Computed values

Rb$_{2}$CuMnF$_{6}$ [I4/mmm] was studied in r2SCAN+U, where its net magnetic moment equals 0.40 μB per atom.
KSrFe2O3F3 [Pmma] was studied in r2SCAN+U, where its calculated least direct gap equals 3.24 eV.
FrCs2AgAt4 [I-42m] was studied in r2SCAN+rVV10, where its net magnetic moment equals 0.00 μB per atom.
Nb$_{5}$SiB$_{3}$ [I4/mcm] was studied in PBE, where its calculated band gap equals 0.00 eV.